According to r2SCAN on r2SCAN+rVV10 geometries, a surface O atom (bonded to Si, and to Si of the adsorbate; 0.3 Å below the adsorbate-free surface's top heavy atom) beside the adsorbed product of the step O-SiMe3* + SiH2Cl2 → O-SiH2Cl* + SiMe3Cl (earlier: SiMe3(NMe2) binds at O-H and loses NMe2 as HNMe2) on SiO2(101) (α-cristobalite, single SiOH: 4.9 nm⁻²) (adsorption density 0.61 nm⁻²) (remark: the product may have lower forms) has a Bader charge of O (ground state) of -1.63 e and a Bader charge of O (with the core hole, counting its charge) of -0.91 e.
At the HSE06 ΔSCF level, a Si atom (bonded to 1 H at 1.60 Å and 3 Si at 2.33 to 2.34 Å; bonded to the added H; 8.1 Å into the Si from the interface) at interstitial H (charge +1; 7.3 Å into the Si from the interface) in a stack of atomistic model 2 of SiO2 on the (001) surface of silicon (remark: atoms' shifts narrowly missed their lab check; one small model of the interface; the frozen core made Si's shifts 12% too large in test molecules) shows a core-level Si 2p binding-energy shift (relative to the mean line inside the Si without the defect) of 1.13 eV.
At the scalar-relativistic ωB97M-V level, the cesium–iridium neutral-atom pair in isolation (state: lowest found, energy reference: free atoms) (remark: not checked against measurements) shows an interaction energy (0.4 Å apart) of 8891.3 eV, an interaction energy (0.45 Å apart) of 6193.6 eV, an interaction energy (0.5 Å apart) of 4471.0 eV, an interaction energy (0.6 Å apart) of 2489.3 eV, an interaction energy (0.7 Å apart) of 1437.5 eV and an interaction energy (0.8 Å apart) of 860.2 eV.
According to r2SCAN-D4/SMD//B3LYP-D4, the aqueous cleavage of the Sn-O bond of Sn(OH)3-OSn(OH)2CH3 (a cluster model of a tin-oxo resist) by H2O2 (keeping its O-O bond) (3 further explicit waters, etchant at 1 mol/L, a path on which the metal first binds the new group) (remark: this method missed its lab check; the change with temperature is unreliable; rough, as its top isn't a saddle; the metal has fewer neighbors than in many solids, so may react far more easily than its film; the metal may hold too few waters; ωB97M-V's barriers on metals are below measured ones; forms with a further bridge, which can be much lower, were left out) has a log10 of the Eyring rate per bond in s⁻¹ (80 °C, 1 mol/L of etchant) of 6.5.
At the RPBE//r2SCAN+rVV10 level, the etch step (*Ge)Si(OH)3 + H2O(g) → *GeH + Si(OH)4(g) (H2O breaking the last Si-Ge back bond; once the site has reacted with 2 H2O) on Si0.5Ge0.5(100)-(2×1):H (one H per dimer atom) (at the silicon atom originally bound to oxygen at 1.63, 1.64 and 1.64 Å and to germanium at 2.39 Å, with the 2.39 Å bond being cleaved, 1.22 nm² slab model) (remark: not checked against measurements; may include the relief of strain in an etched pit; one random arrangement of the alloy) shows a reaction energy (from the separated reactants to the separated products) of -1.37 eV, a reaction energy (from the separated reactants to the adsorbed products, before desorption) of -1.12 eV and a desorption energy of the gaseous product of -0.25 eV.
According to r2SCAN-D4/SMD//B3LYP-D4 with 12 explicit outer waters, [Sr(H2O)9]²⁺(aq) + NH3(aq) ⇌ [Sr(NH3)(H2O)8]²⁺(aq) + H2O (remark: the same calculation in ωB97M-V/SMD missed its lab check; the method's mean absolute error on like measurements is 1.9 log units) has a log10 of the binding constant at 25 °C of 0.9.
According to HSE06 on r2SCAN geometries, an O atom (bonded to 2 In and 1 Ga at 1.82 to 2.17 Å) in amorphous In-Ga-Zn oxide (In:Ga:Zn = 2:2:1) (defect-free, quenched sample 7) (remark: such values missed their lab check; a learned potential made the glass) has a quadrupole coupling C_Q of ¹⁷O of 4.77 MHz.
At the ωB97M-V//ωB97X-D3(BJ) level, dissociative ionization of gaseous CH3Cl into CH2Cl + H⁺ + 2 e⁻ by electron impact shows a thermochemical threshold energy at 0 K of 17.65 eV.
According to DFT (r2SCAN), a Bi_Ge-v_Ge pair in Ge (spin-polarized, total moment 2 μB at charge state -1 and 1 μB at charge state -2) (remark: the spin is unsure; depends on the cell's size; such values missed their lab check) has an emission width at 0 K (electron capture at charge -1) of 0.03 eV and an emission width at 0 K (hole capture at charge -2) of 0.02 eV.
According to DFT (PBEsol), 11 atomic planes of Ta-terminated cubic (rock-salt) TaN(111) sandwiched between two bcc W(110) electrodes (layers given from bottom to top, coincidence supercell of 6:5:6 surface cells, strain ≤ 1.3%, close-packed directions rotated by 19° then 19° from one crystal to the next) (remark: the same calculation in r2SCAN missed its lab check; an idealized interface) has a work of adhesion (between the TaN and the upper W) of 5.67 J/m².
At the RPBE level, a single tantalum atom adsorbed on the Si-terminated (10-11) facet of TaSi2 in the C40 structure (surface reconstructed within the as-cleaved cell, lowest-energy structure found) (remark: not checked against measurements; its lowest form is Ta on Si's site plus Si adatom) shows an effective formation energy (against the bulk, stoichiometric crystal at 300 °C) of 1.43 eV.
According to r2SCAN+rVV10, the reaction Hf* + 4 Htfac(g) → Hf vacancy holding 4 H + Hf(tfac)4(g) (tfac = trifluoroacetylacetonate) at a top Hf atom (originally bonded to 6 O) on m-HfO2(-111), clean surface (1.31 nm² surface cell) (remark: this method missed its lab check on which materials etch) has an overall reaction energy per atom removed of -2.84 eV.
According to HSE06 on r2SCAN geometries, a Zn atom (bonded to 4 O; 3.52 Å from the defect) at interstitial H (charge -1; as H on metal; nearest metals Ga at 1.6 Å, In at 2.2 Å, Zn at 3.5 Å, Zn at 3.8 Å and In at 4.0 Å) in amorphous InGaZnO4 with a low mass density of 4.75 g cm⁻³ (remark: such values missed their lab check; a learned potential made the glass; usually not the lowest form at this charge) has a quadrupole coupling C_Q of ⁶⁷Zn of 22.9 MHz.
According to r2SCAN+rVV10//rev-vdW-DF2, the surface reaction cyclo[CH(O)CHCH2CHCHCH](ads) → cyclo[CCH(O)CHCH2CHCH](ads) + H(ads) on Ir(211) (remark: not checked against measurements) has a reaction energy (each species adsorbed separately) of -0.12 eV.
At the RPBE on r2SCAN geometries level, dissolved W in Ta2N [P-31m] (rich limits set by the pure elements or spontaneous vacancies, ignoring other compounds) (remark: the same calculation in r2SCAN missed its lab check) shows an equilibrium activation energy of diffusion by Ta vacancies, from its most stable site (Ta-rich) of 5.53 eV and an equilibrium activation energy of diffusion by Ta vacancies, from its most stable site (N-rich) of 4.36 eV.
According to r2SCAN+rVV10, ZnEt2 adsorbed on fluorinated wurtzite ZnO(10-10), with 11.9 F per nm² (coverage 0.50 per nm², intact) (remark: the surface is metastable, as it has a lower form; a bond of the surface opens) has a shortest bond from adsorbate Zn to surface Zn of 2.57 Å, a shortest bond from adsorbate Zn to surface F of 2.19 Å, a shortest bond from adsorbate C to surface Zn of 2.06 Å, a largest change in Zn-C bond length on adsorption of 0.201 Å and a largest change in C-H bond length on adsorption of 0.010 Å.
According to r2SCAN+rVV10, the reaction Ru(tmm)(CO)3 → C7H5O3Ru* + H* (by C-H scission; Ru(tmm)(CO)3 = tricarbonyl(trimethylenemethane)ruthenium) at a full inhibitor layer of 1,2,4-triazole (bound by triazole → C2H3N3*; 3.8 per nm²) on clean Ru(0001) (1.57 nm² supercell) has a reacting C-H distance at the transition state of 1.50 Å, a reacting H-Ru distance at the transition state of 1.93 Å and a reacting C-Ru distance at the transition state of 2.12 Å.
At the ωB97M-V//r2SCAN+rVV10 level, the ligand transfer O* + TiF4 → O-TiF3* + F*, which hands F to a top Hf atom (originally bonded to 6 O) on m-HfO2(-111), clean surface (1.31 nm² surface cell) (remark: not checked against measurements) shows an adsorption energy before reaction (negative if bound) of -3.08 eV, a reaction energy (from the separated reactants to the product) of -2.84 eV and a reaction energy (from the separated reactants to the product, at the best site found) of -2.98 eV.
At the a collision-limit estimate on ωB97M-V//PBE0-D3(BJ) level, the gas-phase reaction ZrF4(PMe3) → ZrF4 + PMe3 (remark: not checked against measurements) shows a log10 of an upper bound on the high-pressure rate constant in s⁻¹ (200 °C) of 8.8, a log10 of an upper bound on the high-pressure rate constant in s⁻¹ (300 °C) of 10.4 and a log10 of an upper bound on the high-pressure rate constant in s⁻¹ (400 °C) of 11.5.
According to HSE06 on r2SCAN+rVV10 geometries, the 6-cation-layer unsupported (112) slab of anatase TiO2 (space group I41/amd) (with 2 adsorbed H2O per face in a 29 Å² surface unit cell) (remark: not checked against measurements; sensitive to the arrangement of H; the k-mesh can miss a band edge) has an electron affinity (from the bulk band edge, mean of both faces) of 3.63 eV.
At the B3LYP-D4/C-PCM level, the third transition state in the aqueous cleavage of the In-O bond of [In(OH)3-OSi(OH)3]⁻ (a cluster model of a silicate of In) by HF2⁻ (3 further explicit waters, etchant at 1 mol/L, a path on which the metal first binds the new group; at this point: 2 H transfers) (remark: continuum solvation is poor at so high a charge) shows a In-O distance (bond to the leaving group) of 2.338 Å and a magnitude of the imaginary frequency of 746 cm-1.
According to rev-vdW-DF2, the reaction C2* → 2 C* on Si-terminated CoSi2(111) (remark: this method missed its lab check; the saddle has no imaginary mode on a rigid slab; the barrier may be too low, as DFT didn't follow the whole path) has an activation barrier from the adsorbed reactant of 2.16 eV.
At the r2SCAN+rVV10 level, Zr adatom on a free-standing 1T-SnS2 monolayer containing a single top-layer S vacancy (remark: not checked against measurements; may not be converged; the highest hop lies on one face, not in the crossing; a lower state that displaces an atom of the sheet isn't counted) shows a barrier to pass through the sheet from its deepest site of 3.01 eV.
At the r2SCAN+rVV10//rev-vdW-DF2 level, Ta adlayer on the Al-terminated Al3Ta(110) surface (surface cell area 1.4 nm²) (remark: not checked against measurements; the surface itself rearranges) shows a mean formation energy per adsorbate (17.9 per nm², against Ta(s)) of 0.70 eV.
At the ωB97M-V//r2SCAN+rVV10 level, the reaction [C2H3O2]* + Hf(MeCp)2Me2 → Me* + [C2H3O2]Hf(MeCp)2Me (Hf(MeCp)2Me2 = dimethylbis(methylcyclopentadienyl)hafnium) at a full inhibitor layer of acetic acid (bound by AcOH + NH2* → C2H3O2* + NH3; 4.3 per nm²), less one molecule per cell, on a-Si3N4 with 4.3 NH2/nm² and 4.3 NH/nm² (1.16 nm² supercell) (remark: not checked against measurements; its edge-sharing tetrahedra may be unusually reactive; one patch of a glass that a learned potential made; the slab has a lower form) shows a reaction energy (from the separated reactants to the adsorbed products) of -1.68 eV and a reaction energy (from the separated reactants to the separated products) of -0.74 eV.
At the DFT (PBEsol) level, Ru2BaP2 [No. 139] (crystal structure from r2SCAN) shows a ballistic conductance per area (across the (001) plane) of 0.248 ×10¹⁵ S/m², a ballistic conductance per area (across the (100) plane) of 0.343 ×10¹⁵ S/m², a ballistic conductance per area (across the (110) plane) of 0.333 ×10¹⁵ S/m², a ballistic conductance per area (across the (101) plane) of 0.341 ×10¹⁵ S/m² and a ballistic conductance per area (across the (111) plane) of 0.331 ×10¹⁵ S/m².
According to DFT (r2SCAN), interstitial O in a TiN(111)/m-HfO2(001)/TiN(111) stack (in monoclinic HfO2, 7.2 Å from the outermost electrode plane at interface 1, 6.3×10¹³ cm⁻²) (remark: one site in one model; the defect moves or rebonds away from this site) has a number of Bader electrons that the electrode gains from the defect of -0.38, a Bader charge of the O atom of -1.35 e and a length of the O atom's shortest bond, to Hf of 2.06 Å.
According to PBE0-D3(BJ)//ωB97X-D3(BJ), the gas-phase dissociation Bi(NMe2) → Bi + NMe2 (remark: not checked against measurements; a ground state's spin is unsure) has a bond dissociation energy at 0 K of 1.54 eV.
At the PBEsol ΔSCF on r2SCAN+rVV10 geometries level, a Cl atom (bonded to Mo; one of 3 alike) of intact adsorbed MoOCl4 on hydroxylated α-Al2O3(0001), with 15.3 bridging OH per nm² (coverage 0.73 per nm²) (remark: its lab check passed, but had no case like this; a bond of the surface opens; less sure, as electrons probably drifted into a level that the hole pulls down; a charge-transfer final state, so the main line may lie higher) shows a core-level Cl 2p3/2 binding energy (from the vacuum level of the adsorbate-free surface, calibrated to one measured line) of 202.65 eV.
At the ωB97M-V//ωB97X-D3(BJ) level, dissociative ionization of gaseous RhBr3 into RhBr2 + Br⁺ + 2 e⁻ by electron impact (remark: not checked against measurements; a ground state's spin is unsure) shows a thermochemical threshold energy at 0 K of 13.28 eV.
At the DFT (PBEsol) level, Ta at the Mo(110)/Si-terminated 3C-SiC(111) coincidence interface (solute coverage 1 atom per 0.84 nm², 6:5 coincidence cell, 19.5° rotation, SiC strained 2.3% and 0.2%) (remark: the same calculation in r2SCAN missed its lab check; an idealized interface, with no sites tried inside the SiC; includes a transfer of charge that parted faces wouldn't have) shows a Rice-Wang change in the work of separation per solute atom (negative if embrittling) (solute on the SiC fracture surface) of 2.76 eV.
At the BEEF-vdW on rescaled rev-vdW-DF2 geometries level, Ni/Si-terminated NiSi(111) with one Si atom in the outermost plane replaced by Pd (unit cell with b < a < c) (remark: the same calculation in rev-vdW-DF2 missed its lab check on pure metals) shows a substitution energy (Pd taken from solid Pd, Si returned to solid Si) of 0.32 eV and a segregation energy (from the like site 4.9 Å deep, negative if this site is favored) of -0.87 eV.